| Compound | System | Method | Remark | Result |
|---|---|---|---|---|
| isolated neutral He–Cd diatomic system | lowest-energy state found, classical scattering from the repulsive branch, as a function of c.m. collision energy | scalar-relativistic MP2 | not checked against measurements | diffusion cross-section Q⁽¹⁾ at E = 100 eV 1.68 Å²; diffusion cross-section Q⁽¹⁾ at E = 300 eV 0.830 Å²; diffusion cross-section Q⁽¹⁾ at E = 1000 eV 0.347 Å²; diffusion cross-section Q⁽¹⁾ at E = 3000 eV 0.127 Å² |
| Si(100)-(2×1):F with one F on each dimer atom | etch step (*Si)2(*SiF)GeF + F(g) → (*Si)2GeF2 + *SiF• (F• breaking the Ge-Si dimer bond, from the Ge side; Ge in place of the reacting Si atom), cell area 1.18 nm² | HSE06-D3(BJ)//r²SCAN+rVV10 with a ωB97M-V cluster correction | not checked against measurements | reaction energy from the separated reactants to the product -3.06 eV |
| amorphous 1:1:2 indium-gallium-zinc oxide | Zn atom (neighbours O at 1.92, 1.97, 2.05 and 2.05 Å; H at 1.70 Å; nearest metal In at 2.91 Å; 1.7 Å from the defect) at interstitial H (charge 0; as H on metal; nearest metals Zn at 1.7 Å, Ga at 2.0 Å, Zn at 2.3 Å, Ga at 2.5 Å and Ga at 3.4 Å) | HSE06 on r²SCAN geometries | a learned potential made the glass; the structure isn't a minimum in HSE06; this form is never the stable one in HSE06 | s-projected atomic spin population (PAW sphere) -0.010 electrons; p-electron spin moment of the atom within its PAW sphere -0.002 electrons; nd↑ − nd↓ in the atom's PAW sphere 0.070 electrons |
| α-quartz SiO2 | germanium dopant on a silicon site (GeSi), charge state -1, total spin 1/2, approximate point group C1 | r²SCAN on HSE06 geometries | a lower, rearranged state exists | spin population summed over all Ge atoms 0.45 electrons; spin population summed over all O atoms 0.54 electrons; spin population summed over all Si atoms 0.02 electrons |
| amorphous 2:3:1 indium-gallium-zinc oxide | O atom (bonded to 1 In, 1 Ga and 1 Zn; 2.98 Å from the defect) at an O vacancy holding one H (charge +1; as H on metal; the missing O was bonded to 1 In and 2 Ga; nearest metals Ga at 1.8 Å, In at 2.2 Å, Ga at 2.9 Å, Ga at 3.4 Å and Ga at 3.6 Å) | HSE06 on r²SCAN geometries | such values missed their lab check; a learned potential made the glass; includes a lasting rearrangement of the glass | C_Q (e²qQ/h) of ¹⁷O 4.36 MHz |
| a 3-layer stack of MoSe2 in AbA BcB AbA stacking | sites lettered from the bottom, anions in capitals, doped by two symmetric gates, carriers at 300 K, atoms held fixed, steps are vacuum above minus below, each extrapolated to the plane midway between the outermost atoms | rev-vdW-DF2 with spin-orbit coupling | the same calculation in r2SCAN+rVV10 missed its lab check | step in electrostatic potential with 3×10¹³ free holes per cm² 0.0 mV; step in electrostatic potential with 1×10¹³ free holes per cm² 0.0 mV; step in electrostatic potential with 0.3×10¹³ free holes per cm² 0.0 mV; electrostatic potential step without doping 0.0 mV; potential step at an n-type carrier density of 0.3×10¹³ cm⁻² 0.0 mV; potential step at an n-type carrier density of 1×10¹³ cm⁻² 0.0 mV |
| surface step Ru(CH2CHCH2)2* + O* → Ru(CH2CHCH2)(CH2CCH2)* + OH* on the (0001) face of ruthenium | - | RPBE//rev-vdW-DF2 | the barrier may be far too high, as the path may not begin at the reactant's lowest pose | Ea relative to separately adsorbed reactants 1.63 eV |
| an isolated pair of neutral Ti and Lu atoms | lowest electronic state found, the interaction energy over the bare nuclei's repulsion | scalar-relativistic r²SCAN | not checked against measurements; r2SCAN's free Ti atom has a configuration that isn't the lowest in CCSD(T) | screening function φ(1.6 Å) 0.000493; screening function φ(1.8 Å) 0.000160; screening function φ(2 Å) 1.58e-06; screening function φ(2.2 Å) -9.55e-05 |
| interstitial H in amorphous In-Zn oxide (In:Zn = 5:1) | 174-atom sample no. 1, Fermi level at the conduction band minimum, against ½H2 | hybrid DFT (HSE06) | a learned potential made the glass; the activation energy is too high, to judge by measurements | sum of the lowest formation energy and the long-range migration barrier, charge +1 -0.38 eV |
| SiGe (F-43m) with N on 1.56% of the Ge sites (3.7×10²⁰ cm⁻³) | ordered alloy, periodic array of neutral dopants, at the undoped r2SCAN lattice, a competing form, site symmetry -43m | DFT (r2SCAN) | not checked against measurements | E − E(preferred form, site symmetry 3m) 0.32 eV; average N nearest-neighbor distance 2.048 Å; deviation of the nitrogen position from the ideal site 0.00 Å |
| low-density a-InGaZnO4 model with ρ = 4.75 g·cm⁻³ | O atom (bonded to 2 In and 1 Ga; 3.20 Å from the defect) at an O vacancy (charge 0; the missing O was bonded to 2 In and 1 Zn; nearest metals Zn at 1.6 Å, In at 1.9 Å, In at 2.5 Å, Ga at 3.0 Å and Ga at 3.5 Å) | HSE06 on r²SCAN geometries | such values missed their lab check; a learned potential made the glass | C_Q (e²qQ/h) of ¹⁷O 5.67 MHz |
| polar orthorhombic (Pca21) ZrO2 | (011) film at 0% biaxial strain, single domain, axis 1 the long one and 3 along the polarization as counted from fluorite | DFT-PBEsol | not checked against measurements | d33,f along the film normal -1.90 pm/V |
| gas-phase ligand exchange Mo(N(CH3)2)4 + SiH2Cl2 → Mo(N(CH3)2)3Cl + SiH2ClN(CH3)2 | - | ωB97M-V//ωB97X-D3(BJ) | not checked against measurements | singlet TS enthalpy relative to isolated reactants (T = 298 K) 18.5 kJ mol⁻¹ |
| gaseous Ga(C17H32N3)(Me)2 (C17H32N3 has SMILES CCN(CC)C(=NC1CCCCC1)[N-]C1CCCCC1) | from the crystal with space group C2/c, 2 formula units per primitive cell, hypothetical packing copied from the Al analogue | rev-vdW-DF2 | - | permanent dipole moment 3.79 D; d_avg(Ga–N) 2.037 Å; d_avg(Ga–C) 1.978 Å |
| initially bare monoclinic HfO2(-111), after replacing 1.5 O per nm² by 2 Br each | 1.31 nm² cell | r²SCAN+rVV10 | - | number of back bonds broken in the simulation cell 0.0 |
| polar orthorhombic (Pca21) HfO2 with Nb on 12.5% of the cation sites and N on 6.25% of the anion sites | σ = 0, single SQS configuration, Hf28Nb4O60N4 | hybrid DFT (HSE06) | not checked against measurements | a 5.236 Å; unit-cell edge b 5.013 Å; unit-cell dimension along the c axis 5.052 Å |